Calculated properties

a free-standing (101) film of 6 cation layers cut from rutile (P42/mnm) GeO2, 2×1 cell, with 2 NH3 taken up on each face per 46 Å² cell; one-shot HSE06 on r²SCAN+rVV10 orbitals and geometries (remark: this method missed its lab check; sensitive to the arrangement of H; the k-mesh can miss a band edge); E_vac − E_VBM(bulk) averaged over both surfaces: 6.71 eV